PBE predicts that LaTiSi₂ (space group Pmn2₁, no. 31) (+0.5% biaxial strain parallel to (001)) has a lattice parameter a of 3.790 Å, a b-axis lattice constant of 7.799 Å, a unit-cell parameter c of 5.406 Å, a ρ of 5.049 g/cm³, a nearest-neighbor distance averaged over all atoms of 2.642 Å and a minimum first-shell distance around La of 2.982 Å.
PBEsol predicts that Na₄MgAu (space group I422, no. 97) has a lattice parameter a of 7.840 Å, a unit-cell parameter c of 5.401 Å, a ρ of 3.133 g/cm³ and a nearest-neighbor distance averaged over all atoms of 3.055 Å.